DFT results

At the HSE06 level, Ru3As2 in P-3m1 shows a formation enthalpy of -0.3 eV per atom.
According to LDA, Li2GeSe3 in Cc (remark: doubtful: it includes the strain energy of another functional's geometry) has a formation enthalpy of -0.8 eV per atom.
At the HSE06 level, Ti2Cu5Ni5 in Pmmm (1 + 1 superlattice) shows a formation enthalpy of -0.1 eV per atom.
At the HSE06 level, IrAlTa3Zr3 in R32 (superlattice with a 2 + 2 repeat) (remark: doubtful: it includes the strain energy of another functional's geometry) shows a formation enthalpy of -0.3 eV per atom.
According to r2SCAN, CoMn3 in Pmmn has a formation enthalpy of 0.4 eV per atom.
According to PBEsol+D3, AuCuRb2C4 in P4/mmm (superlattice with a 1 + 1 repeat) has a formation enthalpy of 0.5 eV per atom.
According to LDA, Ga2Sc in P6/mmm (remark: doubtful: it includes the strain energy of another functional's geometry) has a formation enthalpy of -0.6 eV per atom.
At the r2SCAN level, Cd2Cs2PSb in P4mm shows a formation enthalpy of -0.5 eV per atom.
According to r²SCAN+D3(BJ), InGaAl2Sb2As2 in P2 (1 + 1 superlattice) (remark: doubtful: it includes the strain energy of another functional's geometry) has a formation enthalpy of 0.0 eV per atom.
At the LDA level, GaRbAsH in P6_3mc (remark: doubtful: it includes the strain energy of another functional's geometry) shows a formation enthalpy of -0.4 eV per atom.
According to r²SCAN-L, V2TaTiGe2 in P4mm (remark: doubtful: it includes the strain energy of another functional's geometry) has a formation enthalpy of -0.5 eV per atom.
At the r2SCAN level, Au5Pt in P4/mmm shows a formation enthalpy of 0.0 eV per atom.
According to BEEF-vdW, L12 Ir3Ti (remark: doubtful: it includes the strain energy of another functional's geometry) has a formation enthalpy of -0.7 eV per atom.
According to r2SCAN, Hf2Rh3 in I4/mmm has a formation enthalpy of -0.9 eV per atom.
According to MS0, Cu3Ti in Pmmn (remark: doubtful: it includes the strain energy of another functional's geometry) has a formation enthalpy of -0.1 eV per atom.
At the PBEsol level, Rh2Ir2ZrY3 in P4/mmm (superlattice with a 4 + 4 repeat) shows a formation enthalpy of -0.8 eV per atom.
At the PBEsol level, Cd5Ag in P4/mmm shows a formation enthalpy of 0.0 eV per atom.
At the LDA level, Ag2TiHf in P2_1/m (superlattice with a 2 + 2 repeat) (remark: doubtful: it includes the strain energy of another functional's geometry) shows a formation enthalpy of -0.1 eV per atom.
According to MACE-MPA-0 (machine-learned potential), SnY2Ge in C2/m (superlattice with a 4 + 4 repeat) has a formation enthalpy of -0.8 eV per atom.
According to r2SCAN, Ti4SnSb in P-6m2 (1 + 1 superlattice) has a formation enthalpy of -0.4 eV per atom.
At the HSE06 level, Li2SrO2 in I4_1/amd shows a formation enthalpy of -2.1 eV per atom.
According to PBEsol, TaN in P-62m has a formation enthalpy of -1.4 eV per atom. In experiments on TaN (hexagonal), the formation enthalpy is -251 kJ/mol (298 K).
According to r2SCAN, W3Ge in Pm-3n has a formation enthalpy of 0.2 eV per atom.
According to SCAN, ZnTi2N in R-3m (remark: doubtful: it includes the strain energy of another functional's geometry) has a formation enthalpy of -1.2 eV per atom.